DFT results

We ran RPBE on SiO2/Ge(001) interface with a nearby oxygen vacancy (0.5 Å into the amorphous SiO2 from interface 1, total charge 0, reaction: Si-Ge + H2 → Si-H + H-Ge) (remark: one path at one site in one model; an end point may not be fully relaxed; may include a change elsewhere in the stack; the path dips below its start; the reactants have a lower arrangement; not checked against measurements) and found that its energy of the initial state relative to the neutral site alone and H2 in the gas is 1.23 eV. We ran HISS on a regular Al-O bond near the interface of Al2O3 on In-terminated InAs(001) (2.4 Å into the amorphous Al2O3 from interface 1, the upper cation-terminated (001) face of InAs against Al2O3, total charge 0, reaction: among the atoms of Al-O + H2, a step that breaks O-Al, O-Al, Al-O, Al-O, Al-O, Al-O and H-H and forms In-H, Al-O, Al-O, O-Al and O-H) (remark: one path at one site in one model; an end point may not be fully relaxed; not checked against measurements) and found that its energy of the initial state relative to the neutral site alone and H2 in the gas is 0.50 eV and its energy of the final state relative to the neutral site alone and H2 in the gas is 0.65 eV.